AlGa2LuS6 (space group #146) / DFT-PBEsol / mean atomic volume 19.1 Å³/atom
F5P (space group #194), at 0.5 GPa / r²SCAN+D3(BJ) / lowest optical phonon frequency at Γ (imaginary shown as negative) 45.41 cm⁻¹
TaGa2 (space group P4/mmm) / DFT-r2SCAN / crystal density 8.720 g/cc / average nearest-neighbor distance 2.728 Å / unit-cell parameter a 4.716 Å / unit cell dimension c 2.744 Å / mean bond length between the Ga site and its 15 nearest neighbours 3.422 Å
CsI6LuRb2 (space group #146) / DFT (LDA) / theoretical direct gap E_g,dir 3.649 eV
AgAl (space group #62) / DFT-PBEsol / crystal density 6.667 g/cc / average nearest-neighbor distance 2.672 Å / unit-cell parameter a 6.584 Å / unit cell dimension b 3.039 Å / unit cell dimension c 6.714 Å / mean bond length between the Ag site and its 10 nearest neighbours 2.796 Å
Cu4P2Sr (space group #166) / DFT-PBEsol / bulk elastic modulus 101 GPa
IrAlCu6 (space group P4/mmm) / WC (remark: doubtful: it includes the strain energy of another functional's geometry) / ΔH_f -0.05 eV atom⁻¹
As2OSSe (space group #1) / HSE06+D3(BJ) / orientationally averaged effective hole mass (harmonic average) 0.337 m0 / VRH shear modulus G 14.30 GPa / E_Hill 34.98 GPa / maximum zone-centre vibrational frequency of the computational cell 758.0 cm⁻¹ / ν (Hill average) 0.223
Ag2Bi2LaSr (space group #164) / PET-MAD-S 1.6 (machine-learned potential) / ΔH_f -0.71 eV atom⁻¹
AlB2N3 (space group #44), at 5 GPa / DFT-r2SCAN / theoretical direct gap E_g,dir 3.925 eV
Ba2SrAs2 (space group P-3m1), +1.5% biaxial strain in the (0001) plane / DFT (LDA) / mean atomic volume 34.6 Å³/atom
H2K2Se (space group #15) / DFT (LDA) (remark: without LO-TO splitting) / highest-frequency Γ mode without LO–TO splitting 4045 cm⁻¹
S3Se3Sn2V (space group #146), +2.4% biaxial strain in the (0001) plane, other dimensions held / PBEsol+DMFT / theoretical E_g 0.00 eV
Co2Pt (space group #63) / HSE03 / mean atomic volume 13.5 Å³/atom
BaMgOS (space group P63mc), on the lattice of BaCdOS / r²SCAN+D3(BJ)-ATM / theoretical direct gap E_g,dir 3.928 eV
Cl2F4K2Ti (space group #12) / DFT-r2SCAN (remark: doubtful) / effective mass of electrons 9.15 m0
GeO2 (space group #205) / DFT-r2SCAN / VRH shear modulus G 173.7 GPa / E_Hill 432.4 GPa / C11 512.0 GPa / C12 166.9 GPa / C44 174.5 GPa [measured: GeO2 (amorphous, vitreous): shear modulus = 18.9 GPa (77 K), Young's modulus = 43.3 GPa (298 K)]
BCo3Sc (space group #221) / DFT-HSE06 (remark: doubtful) / mean atomic volume 12.7 Å³/atom
L21 InMnPd2 / DFT-HSE06 / mean atomic volume 16.5 Å³/atom
O5SbV (space group #129) / PET-OMat-S+D3(BJ) (machine-learned potential) (remark: without LO-TO splitting) / highest-frequency Γ mode without LO–TO splitting 934 cm⁻¹
tetradymite-type Bi2Te2Se (space group R-3m), -1.5% uniaxial strain along [1-100] / HSE06+D3(BJ) / mean atomic volume 30.4 Å³/atom
ordered Hg0.5Zn0.5S0.5Se0.5 (space group #156), +3% biaxial strain in the (0001) plane / Stillinger-Weber (force field) / strain energy per atom 15.26 meV per atom / mean in-plane stress σ_∥ (positive = tensile) 3.430 GPa
CaClO2Sb (space group #11), +2% biaxial strain in the (001) plane, other dimensions held / DFT-r2SCAN / ε_s 16.3
ordered Mo0.5W0.5O3 (space group #35) / DFT-r2SCAN / mean atomic volume 14.0 Å³/atom
LaPd4Ag2 (space group I4/mmm) / PET-OMAD-S (machine-learned potential) / C44 30.65 GPa / ν (Hill average) 0.378 / longitudinal acoustic velocity (polycrystalline average) 3.960 km/s / transverse acoustic velocity v_T in polycrystalline form 1.757 km/s / elastic Debye temperature θ_D 226.0 K
Rb3VO4 (space group P-43m) / PET-OMat-S (machine-learned potential) / lowest optical phonon frequency at Γ (imaginary shown as negative) 44.78 cm⁻¹
C2CdN4Sr (space group #63) / DFT-r2SCAN / theoretical E_g 2.83 eV
O3PbZr (space group #11), at 8 GPa / r²SCAN+rVV10 / theoretical direct gap E_g,dir 3.383 eV
LuMgNO (space group #51) / DFT-r2SCAN / theoretical direct gap E_g,dir 1.739 eV
Co6ZnGaSn4 (space group P6/mmm) / optB86b-vdW / net magnetization 0.26 μB per atom
Bi2ScAlO6 (space group R3) / DFT (LDA) (remark: doubtful) / orientationally averaged effective hole mass (harmonic average) 1.990 m0
F6NbZn (space group #149) / DFT (LDA) (remark: without LO-TO splitting) / highest-frequency Γ mode without LO–TO splitting 628 cm⁻¹